Simulation summary

Q: What does PBEsol give for Cu self-diffusion along the Σ11 (332)[1-10] symmetric tilt grain boundary in fcc Cu (remark: the same calculation in r2SCAN missed its lab check)?
A: The Evf of Cu is 0.66 eV and the copper self-interstitial formation energy is 0.80 eV.